With DFT-r2SCAN, we obtain for La3V4O12 in P21/m a maximum local magnetic moment of 0.91 μ_B, a saturation magnetization of 0.00 T and an absolute value of the spin polarization at EF of 1 %.

Calculations on Ir2SiO6 in P21 with DFT-r2SCAN yield a maximum local magnetic moment of 0.31 μ_B, a saturation magnetization of 0.00 T, an absolute value of the spin polarization at EF of 0.00 % and an energy by which FM order is favored over the best competing order of -16 meV per magnetic atom.

Calculations on WCoN2 in Cmcm with DFT-r2SCAN yield a maximum local magnetic moment of 2.38 μ_B, a saturation magnetization of 0.00 T and an energy by which FM order is favored over the best competing order of -10 meV per magnetic atom.

With DFT-r2SCAN, we obtain for ZnCu3O4 in P-4m2 a maximum local magnetic moment of 0.61 μ_B, a saturation magnetization of 0.00 T and an energy by which FM order is favored over the best competing order of -41 meV per magnetic atom.